DFT results

Q: What does r²SCAN+U+rVV10 give for Rb2WBr5Cl [Fmm2, No. 42]?
A: The electron mass (along a) is 0.97 m_e and the electron mass (along c) is 1.0 m_e.

Q: What does r²SCAN shifted to the HSE06 gap give for Bi2ScGaO6 [P21/c]?
A: The refractive index at long wavelengths is 2.41, the electronic permittivity is 5.80, the refractive index at 589 nm is 2.50, the birefringence at long wavelengths is 0.044, the birefringence at 589 nm is 0.049 and the Abbe number is 20.